First-principles data

Compound, Space group, Case, Method, Remark, Result, lab value
PdK2Br4, "P4/mmm, no. 123", -, LDA, doubtful, hole effective mass (harmonic mean over directions) 3.229 m0, -
altaite (PbTe), -, -, PBEsol, -, hole effective mass (harmonic mean over directions) 0.099 m0; ω_max(Γ) of the simulation cell 80.33 cm-1, hole mass 0.2 m_e (overall value)
Al2ZnSe4, "C2, no. 5", -, r2SCAN, doubtful, hole effective mass (harmonic mean over directions) 0.542 m0, -
Ca2Cs2Br5Cl, "I4/mmm, no. 139", -, PBE, doubtful, hole effective mass (harmonic mean over directions) 1.342 m0, -
Al3Ga2P2As3, "Imm2, no. 44", -, PBE+D3, -, hole effective mass (harmonic mean over directions) 0.233 m0, -
Al5InP6, P31m, -, PBE, -, "hole effective mass (harmonic mean over directions) 0.395 m0; energy of mixing ΔE_mix (reference states: InP and AlP, both in space group P63mc) 3.522 meV per atom", -
tetragonal HfSrO3, -, -, PBEsol, doubtful, hole effective mass (harmonic mean over directions) 2.318 m0, -
Ge2SnSiO8, "P-1, no. 2", -, MS2, -, hole effective mass (harmonic mean over directions) 1.401 m0, -
BiSbSe2Te, "R3m, no. 160", -, PBE+D3(BJ), -, hole effective mass (harmonic mean over directions) 0.125 m0, -
B1 CaSe, -, -, LDA, -, hole effective mass (harmonic mean over directions) 0.354 m0; arithmetic mean of the Voigt and Reuss shear moduli 36.95 GPa; Hill Young's modulus EH 91.14 GPa; C11 134.9 GPa; C12 18.00 GPa; C44 26.94 GPa, -
AlNbO4, Cmc21, -, PBE, doubtful, hole effective mass (harmonic mean over directions) 1.476 m0, -
HgCd4Te5, "I-4, no. 82", -, RPBE, -, hole effective mass (harmonic mean over directions) 0.134 m0, -
Bi3SbSe3Te3, Cm, "sheet, 1 layer", r2SCAN+D3(BJ), doubtful, hole effective mass (harmonic mean over directions) 0.369 m0, -
Sn2S3Se, "Pm, no. 6", "sheet, 2 layers", r2SCAN+rVV10, -, hole effective mass (harmonic mean over directions) 0.471 m0, -
TaNa2SbO6, "P2_1/c, no. 14", -, PBE, -, "hole effective mass (harmonic mean over directions) 3.018 m0; energy of mixing ΔE_mix (reference states: NaTaO3 and NaSbO3, both in space group Pnma) -10.96 meV per atom", -
BiSeI, "Pnma, no. 62", -, MS2, -, hole effective mass (harmonic mean over directions) 0.899 m0, -
Ge2TeSe, -, sheet, r2SCAN, -, hole effective mass (harmonic mean over directions) 0.199 m0, -
Sn5MgO6, "Pmm2, no. 25", "sheet, 1 layer", PBE+D3(BJ), doubtful, hole effective mass (harmonic mean over directions) 4.581 m0, -
Cs4TeSe5, Cm, -, revTPSS, -, hole effective mass (harmonic mean over directions) 2.402 m0, -
Cd3F2Cl4, "I4/mmm, no. 139", -, PBE+D3, -, hole effective mass (harmonic mean over directions) 0.864 m0, -
Ga2Al4Se3S3, -, sheet, PBE, doubtful, hole effective mass (harmonic mean over directions) 2.807 m0, -
NbTaY2O8, "C2, no. 5", -, revTPSS, -, hole effective mass (harmonic mean over directions) 1.760 m0, -
anti-Ruddlesden-Popper Ca4Sb2O, I4/mmm, -, r2SCAN, -, hole effective mass (harmonic mean over directions) 0.297 m0, -
Cd2MgS3, "Cm, no. 8", -, r2SCAN, -, hole effective mass (harmonic mean over directions) 0.523 m0, -
W2SSe3, C2/m, -, optB88-vdW, -, hole effective mass (harmonic mean over directions) 0.889 m0, -
Ga2TeSe, "R3m, no. 160", "sheet, 1 layer", revPBE+D3(BJ), -, hole effective mass (harmonic mean over directions) 0.195 m0, -
Ga2Al4SbPAs4, C222, -, PBE, -, "hole effective mass (harmonic mean over directions) 0.190 m0; arithmetic mean of the Voigt and Reuss shear moduli 38.76 GPa; Hill Young's modulus EH 96.68 GPa; ω_max(Γ) of the simulation cell 394.3 cm-1; energy of mixing ΔE_mix (reference states: GaAl2PAs2 and GaAl2SbAs2, both in space group I-4m2) 3.619 meV per atom; Poisson's ratio (Hill) 0.247", -
MoWS2Se2, "Pm, no. 6", "sheet, 2 layers", GLLB-SC, -, hole effective mass (harmonic mean over directions) 1.191 m0, -
ZnMg3Se4, "P-43m, no. 215", -, rev-vdW-DF2, -, "hole effective mass (harmonic mean over directions) 0.388 m0; energy of mixing ΔE_mix (reference states: ZnSe and MgSe, both in space group F-43m) 13.82 meV per atom", -
InAlSc3N5, "Cm, no. 8", -, PBEsol, -, "hole effective mass (harmonic mean over directions) 0.581 m0; energy of mixing ΔE_mix (reference states: Sc3In2N5 and Sc3Al2N5, both in space group C2/m) 24.51 meV per atom", -
CdLi2Na4Br8, "I4/mmm, no. 139", -, PBE+D3(BJ), doubtful, hole effective mass (harmonic mean over directions) 1.553 m0, -
LiNaS2, "P3m1, no. 156", -, PBE+D3(BJ), -, hole effective mass (harmonic mean over directions) 1.562 m0, -